## Ba1 Sb2 W1 (I4/mmm)
PBEsol results
formation energy: -0.25 eV/atom

## Na6CdBr8 (Fm-3m)
PET-OMAD-S (machine-learned potential) results
formation energy: -1.53 eV/atom

## Ag2 Ga1 Sn1 (P-6m2)
PET-MAD-S 1.6 (machine-learned potential) results
formation energy: 0.12 eV/atom

## NaSbSSe (R3m)
PBE results
formation energy: -0.64 eV/atom